Computed values

1. ordered Co2HfSi1.5Ge0.5 (space group Amm2): RPA@r2SCAN energy of mixing from Co2HfSi2 and Co2HfGe2 in the I4/mmm structure 2.458 meV/atom